Simulation summary

With mBJ, we obtain for Zn2SnGeN4 in I-4, #82 a calculated Eg^dir of 1.925 eV.